Computed values

Zn$_2$Au$_{10}$Sr [P-1, triclinic], neutral Zn on the Au site (site 2 of 6), 26-atom cell | DFT (r2SCAN) | avg. 1NN radial relaxation around the defect (+ outward, − inward) -0.065 Å | displacement d$_{max}$ of the most displaced host atom 0.146 Å